interface of GaP0.625Sb0.375 with GaAs, coherently strained to (110)-oriented GaP0.625Sb0.375 by HSE06 + spin-orbit coupling => hole barrier from the first layer into the second 0.202 eV, theoretical second layer's gap 1.19 eV
interface of LaScO3 with CaHfO3, coherently strained to (001)-oriented KTaO3 by a dielectric-dependent hybrid + spin-orbit coupling => hole barrier from the first layer into the second 0.507 eV, theoretical first layer's gap 6.20 eV, theoretical second layer's gap 6.70 eV
Al0.625Ga0.375As/GaP0.6875Sb0.3125 on GaAs(110) by HSE06 + spin-orbit coupling => hole barrier from the first layer into the second -0.517 eV, theoretical first layer's gap 1.95 eV
interface of ZnO with Cd0.1875Zn0.8125O, coherently strained to (10−10)-oriented ZnO by HSE06 + spin-orbit coupling (remark: this method failed a lab check: barrier for holes) => hole barrier from the first layer into the second -0.0906 eV
interface of Sr0.5Pb0.5GeO3 with NaTa0.5Nb0.5O3, coherently strained to (001)-oriented Sr0.5Pb0.5GeO3 by a dielectric-dependent hybrid + spin-orbit coupling => hole barrier from the first layer into the second 1.20 eV, theoretical first layer's gap 1.28 eV, theoretical second layer's gap 3.96 eV
GaSb/In0.0625Al0.1875Ga0.75As0.375Sb0.625 on In0.58Ga0.42As(001) by HSE06 + spin-orbit coupling => hole barrier from the first layer into the second 0.382 eV, theoretical first layer's gap 0.659 eV
interface of Al0.1875Ga0.8125N with GaN, coherently strained to (0001)-oriented Al0.8125Ga0.1875N by HSE06 + spin-orbit coupling (remark: this method failed a lab check: barrier for holes) => hole barrier from the first layer into the second -0.148 eV
interface of β-In0.25Ga1.75O3 with β-Al0.75In0.5Ga0.75O3, coherently strained to (−201)-oriented β-Ga2O3 by a dielectric-dependent hybrid + spin-orbit coupling (remark: this method failed a lab check: barrier for holes) => hole barrier from the first layer into the second -0.149 eV
interface of In0.0625Ga0.9375P0.1875Sb0.8125 with CdSe, coherently strained to (110)-oriented Cd0.75Mg0.25Se by HSE06 + spin-orbit coupling => hole barrier from the first layer into the second 1.35 eV, theoretical first layer's gap 0.471 eV, theoretical second layer's gap 1.38 eV
La0.5Bi0.5LuO3/LaLuO3 on La0.5Bi0.5LuO3(001) by a dielectric-dependent hybrid + spin-orbit coupling => hole barrier from the first layer into the second 0.363 eV, theoretical first layer's gap 3.99 eV, theoretical second layer's gap 6.58 eV
interface of Cd0.125Zn0.875O with ZnO, coherently strained to (10−10)-oriented GaN by HSE06 + spin-orbit coupling (remark: this method failed a lab check: barrier for holes) => hole barrier from the first layer into the second 0.0567 eV
Zn0.25Mg0.75S/Ge on Ge(110) by HSE06 + spin-orbit coupling => hole barrier from the first layer into the second -2.97 eV, theoretical first layer's gap 3.98 eV, theoretical second layer's gap 0.716 eV
LaYO3/LaLuO3 on LaLuO3(001) by a dielectric-dependent hybrid + spin-orbit coupling => hole barrier from the first layer into the second -0.418 eV, theoretical first layer's gap 6.91 eV, theoretical second layer's gap 6.56 eV
interface of BaGeO3 with KNbO3, coherently strained to (001)-oriented KNbO3 by a dielectric-dependent hybrid + spin-orbit coupling => hole barrier from the first layer into the second 0.147 eV, theoretical first layer's gap 1.70 eV, theoretical second layer's gap 2.89 eV
interface of β-Al1.5In0.5O3 with β-AlIn0.25Ga0.75O3, coherently strained to (001)-oriented β-AlIn0.25Ga0.75O3 by a dielectric-dependent hybrid + spin-orbit coupling (remark: this method failed a lab check: barrier for holes) => hole barrier from the first layer into the second -0.137 eV
interface of Al0.1875Ga0.8125N with GaN, coherently strained to (0001)-oriented Al0.1875Ga0.8125N by HSE06 + spin-orbit coupling (remark: this method failed a lab check: barrier for holes) => hole barrier from the first layer into the second -0.150 eV
interface of InP0.9375Sb0.0625 with CdS0.875Te0.125, coherently strained to (110)-oriented InP0.9375Sb0.0625 by HSE06 + spin-orbit coupling => hole barrier from the first layer into the second 0.642 eV, theoretical first layer's gap 1.11 eV, theoretical second layer's gap 1.65 eV
interface of KTa0.75Sb0.25O3 with KNbO3, coherently strained to (001)-oriented PrScO3 by a dielectric-dependent hybrid + spin-orbit coupling => hole barrier from the first layer into the second -0.351 eV, theoretical first layer's gap 4.00 eV, theoretical second layer's gap 2.82 eV
interface of β-Al0.25In0.25Ga1.5O3 with β-Al0.5In0.5GaO3, coherently strained to (010)-oriented β-In0.25Ga1.75O3 by a dielectric-dependent hybrid + spin-orbit coupling (remark: this method failed a lab check: barrier for holes) => hole barrier from the first layer into the second -0.166 eV
interface of SrTiO3 with BaTiO3, coherently strained to (001)-oriented KNbO3 by a dielectric-dependent hybrid + spin-orbit coupling => hole barrier from the first layer into the second -0.0219 eV, theoretical first layer's gap 3.36 eV, theoretical second layer's gap 3.18 eV [expt.: the interface of SrTiO3 with BaTiO3: valence band offset 0 eV (in size)]
interface of Ge with In0.0625Al0.9375P, coherently strained to (110)-oriented In0.25Ga0.75P by HSE06 + spin-orbit coupling => hole barrier from the first layer into the second 1.79 eV, theoretical first layer's gap 0.561 eV, theoretical second layer's gap 2.19 eV
interface of LaScO3 with La0.5Y0.5ScO3, coherently strained to (001)-oriented LaScO3 by a dielectric-dependent hybrid + spin-orbit coupling => hole barrier from the first layer into the second -0.0324 eV, theoretical first layer's gap 6.17 eV, theoretical second layer's gap 6.18 eV
interface of CdS with InAs0.625P0.375, coherently strained to (110)-oriented Zn0.125Mg0.875Se by HSE06 + spin-orbit coupling => hole barrier from the first layer into the second -1.36 eV, theoretical first layer's gap 2.07 eV, theoretical second layer's gap 0.725 eV
In0.0625Al0.3125Ga0.625N/GaN on GaN(0001) by HSE06 + spin-orbit coupling (remark: this method failed a lab check: barrier for holes) => hole barrier from the first layer into the second -0.0837 eV
interface of In0.5Ga0.5P with Ge, coherently strained to (110)-oriented GaAs by HSE06 + spin-orbit coupling => hole barrier from the first layer into the second -1.00 eV, theoretical first layer's gap 1.95 eV, theoretical second layer's gap 0.711 eV
interface of K0.5Na0.5NbO3 with SrTiO3, coherently strained to (001)-oriented SrTiO3 by a dielectric-dependent hybrid + spin-orbit coupling => hole barrier from the first layer into the second -0.292 eV, theoretical first layer's gap 3.11 eV, theoretical second layer's gap 3.45 eV
interface of Zn0.875Cd0.125Te with Al0.8125Ga0.1875P0.25Sb0.75, coherently strained to (110)-oriented Al0.125Ga0.875Sb by HSE06 + spin-orbit coupling => hole barrier from the first layer into the second -0.366 eV, theoretical first layer's gap 1.84 eV, theoretical second layer's gap 1.27 eV
interface of BaHf0.75Ti0.25O3 with La0.5Y0.5ScO3, coherently strained to (001)-oriented PrScO3 by a dielectric-dependent hybrid + spin-orbit coupling => hole barrier from the first layer into the second -0.112 eV, theoretical first layer's gap 4.53 eV, theoretical second layer's gap 6.23 eV
interface of SrZrO3 with PbSnO3, coherently strained to (001)-oriented KNbO3 by a dielectric-dependent hybrid + spin-orbit coupling => hole barrier from the first layer into the second -0.942 eV, theoretical first layer's gap 5.90 eV, theoretical second layer's gap 3.18 eV
interface of β-Ga2O3 with β-Al0.75Ga1.25O3, coherently strained to (010)-oriented β-Al0.75Ga1.25O3 by a dielectric-dependent hybrid + spin-orbit coupling (remark: this method failed a lab check: barrier for holes) => hole barrier from the first layer into the second -0.0316 eV
interface of SrZrO3 with Sr0.5Pb0.5HfO3, coherently strained to (001)-oriented SrZrO3 by a dielectric-dependent hybrid + spin-orbit coupling => hole barrier from the first layer into the second -1.20 eV, theoretical first layer's gap 5.93 eV, theoretical second layer's gap 4.30 eV
interface of KTaO3 with SrTiO3, coherently strained to (001)-oriented SrTiO3 by a dielectric-dependent hybrid + spin-orbit coupling => hole barrier from the first layer into the second -0.529 eV, theoretical first layer's gap 3.85 eV, theoretical second layer's gap 3.45 eV